Computed values

Measurements on GeO2 (amorphous) find a shear modulus of 18.7 GPa (glass, listed for glass transition range) and a bulk modulus of 23 GPa. Measurements on GeO2 (amorphous, vitreous) find a Young's modulus of 45 GPa (77 K).
Task: estimate the HSE06 hybrid DFT result for GeO₂ (P2₁/c).
Answer: elastic modulus E at the HSE06 level 381 GPa, HSE06 shear modulus G 152 GPa and B_0 259 GPa

Q: What does HSE06 hybrid DFT give for Al4TaV3B2O16 (P2/m)?
A: The elastic modulus E at the HSE06 level is 306 GPa, the HSE06 shear modulus G is 121 GPa and the B_0 is 217 GPa.

Q: What does HSE06 hybrid DFT give for BeO₆V₂ (C2)?
A: The elastic modulus E at the HSE06 level is 42 GPa, the shear modulus of elasticity is 22 GPa, the B_0 is 13 GPa and the minimum shear modulus is 11.8 GPa.

Task: estimate the HSE06 hybrid DFT result for AlBaO₆RuSr (F4̄3m).
Answer: elastic modulus E at the HSE06 level 274 GPa, HSE06 shear modulus G 110 GPa and B_0 181 GPa

Q: What does HSE06 hybrid DFT give for BeSi2O5 (Pmmn)?
A: The elastic modulus E at the HSE06 level is 339 GPa, the HSE06 shear modulus G is 137 GPa, the Heyd–Scuseria–Ernzerhof (HSE06) bulk modulus B is 215 GPa and the specific modulus of elasticity is 89.9 GPa cm³/g.

Q: What does HSE06 hybrid DFT give for Be₃(BO₃)(CO₃)(OH) (P1)?
A: The elastic modulus E at the HSE06 level is 145 GPa, the HSE06 shear modulus G is 57 GPa, the Heyd–Scuseria–Ernzerhof (HSE06) bulk modulus B is 103 GPa and the specific modulus of elasticity is 62.1 GPa cm³/g.

Q: What does HSE06 hybrid DFT give for Ac₄F₈Hf₃Ni₄Sn₄ (P3m1)?
A: The elastic modulus E at the HSE06 level is 109 GPa, the HSE06 shear modulus G is 41 GPa, the Heyd–Scuseria–Ernzerhof (HSE06) bulk modulus B is 103 GPa and the characteristic acoustic impedance is 37.6 MRayl.

Q: What does HSE06 hybrid DFT give for LiMn6O12 (P2/m)?
A: The elastic modulus E at the HSE06 level is 336 GPa, the HSE06 shear modulus G is 135 GPa and the B_0 is 217 GPa.

Q: What does HSE06 hybrid DFT give for BaNaO₆ReTa (P4₂/mmc)?
A: The elastic modulus E at the HSE06 level is 291 GPa, the HSE06 shear modulus G is 115 GPa and the B_0 is 204 GPa.

Task: estimate the HSE06 hybrid DFT result for Al₇In₅O₁₈ (P222₁).
Answer: elastic modulus E at the HSE06 level 272 GPa, HSE06 shear modulus G 106 GPa and B_0 213 GPa

Q: What does HSE06 hybrid DFT give for CuLu₂O₄ (I4/mmm)?
A: The elastic modulus E at the HSE06 level is 168 GPa, the shear modulus of elasticity is 63 GPa, the B_0 is 167 GPa, the minimum shear modulus is 19.8 GPa and the k_min is 1.100 W/(m K).